Simulation summary

formula  symmetry  theory  result  expt.
Ti₃Mo₅  P4/mmm  EAM (force field)  elastic constant C44 103.0 GPa; Poisson's ratio (Hill average) 0.293; longitudinal speed of sound in a polycrystal 6.315 km/s; transverse speed of sound in a polycrystal 3.416 km/s; elastic Debye temperature 449.0 K  -
MnFe₂Al₃  P4/mmm  SevenNet-l3i5 (machine-learned potential)  elastic constant C44 121.4 GPa; Poisson's ratio (Hill average) 0.229; longitudinal speed of sound in a polycrystal 6.792 km/s; transverse speed of sound in a polycrystal 4.029 km/s; elastic Debye temperature 580.3 K  -
Hf₆C  P-31m  PET-OMAD-S (machine-learned potential)  elastic constant C44 57.20 GPa; Poisson's ratio (Hill average) 0.273; longitudinal speed of sound in a polycrystal 3.725 km/s; transverse speed of sound in a polycrystal 2.081 km/s; elastic Debye temperature 256.4 K  -
CsLiGeF₆  P312  PET-MAD-S 1.6 (machine-learned potential)  elastic constant C44 14.53 GPa; Poisson's ratio (Hill average) 0.298; longitudinal speed of sound in a polycrystal 3.629 km/s; transverse speed of sound in a polycrystal 1.946 km/s; elastic Debye temperature 253.6 K  -
Pd₄Cu₅  I4/mmm  EAM (force field)  elastic constant C44 64.07 GPa; Poisson's ratio (Hill average) 0.384; longitudinal speed of sound in a polycrystal 4.339 km/s; transverse speed of sound in a polycrystal 1.880 km/s; elastic Debye temperature 266.8 K  -
MnCo₄Al₅  P4/mmm  SevenNet-0 (machine-learned potential)  elastic constant C44 111.7 GPa; Poisson's ratio (Hill average) 0.317; longitudinal speed of sound in a polycrystal 6.901 km/s; transverse speed of sound in a polycrystal 3.573 km/s; elastic Debye temperature 521.4 K  -
GaCuS₂  R-3m  MACE-MPA-0+D3(BJ) (machine-learned potential)  elastic constant C44 6.53 GPa; Poisson's ratio (Hill average) 0.381  -
CsHgScF₆  P312  PET-MAD-S 1.6 (machine-learned potential)  elastic constant C44 10.19 GPa; Poisson's ratio (Hill average) 0.378; longitudinal speed of sound in a polycrystal 2.924 km/s; transverse speed of sound in a polycrystal 1.293 km/s; elastic Debye temperature 157.4 K  -
Sc5RhZn4  P4/mmm  SevenNet-l3i5 (machine-learned potential)  elastic constant C44 33.54 GPa; Poisson's ratio (Hill average) 0.353; longitudinal speed of sound in a polycrystal 4.648 km/s; transverse speed of sound in a polycrystal 2.214 km/s; elastic Debye temperature 280.8 K  -
Cd₅ZnS₄Te₂  P3m1  Stillinger-Weber (force field)  elastic constant C44 27.47 GPa; Poisson's ratio (Hill average) 0.292; longitudinal speed of sound in a polycrystal 4.388 km/s; transverse speed of sound in a polycrystal 2.377 km/s; elastic Debye temperature 264.8 K  -
NiMoF6  R-3  MACE-MPA-0 (machine-learned potential)  elastic constant C44 32.54 GPa; Poisson's ratio (Hill average) 0.132; longitudinal speed of sound in a polycrystal 3.865 km/s; transverse speed of sound in a polycrystal 2.517 km/s; elastic Debye temperature 338.9 K  -
U2AsN2  P-3m1  SevenNet-0 (machine-learned potential)  elastic constant C44 55.99 GPa; Poisson's ratio (Hill average) 0.322; longitudinal speed of sound in a polycrystal 4.210 km/s; transverse speed of sound in a polycrystal 2.156 km/s; elastic Debye temperature 278.5 K  -
Sc4RhCo3  P4/mmm  SevenNet-l3i5 (machine-learned potential)  elastic constant C44 19.42 GPa; Poisson's ratio (Hill average) 0.407; longitudinal speed of sound in a polycrystal 5.333 km/s; transverse speed of sound in a polycrystal 2.108 km/s; elastic Debye temperature 283.9 K  -
B1 yttrium monotelluride  -  PBEsol  elastic constant C44 7.99 GPa; Poisson's ratio (Hill average) 0.338  -
CuAu-ordered copper indium disulfide  -  PET-OMat-S (machine-learned potential)  elastic constant C44 35.38 GPa; Poisson's ratio (Hill average) 0.327; longitudinal speed of sound in a polycrystal 4.629 km/s; transverse speed of sound in a polycrystal 2.348 km/s; elastic Debye temperature 280.8 K  CuInS2 (I-42d): Debye temperature 264 K (bulk)
Mg₄Au₃In  P4/mmm  PET-OMat-S (machine-learned potential)  elastic constant C44 41.42 GPa; Poisson's ratio (Hill average) 0.343; longitudinal speed of sound in a polycrystal 3.404 km/s; transverse speed of sound in a polycrystal 1.662 km/s; elastic Debye temperature 208.1 K  -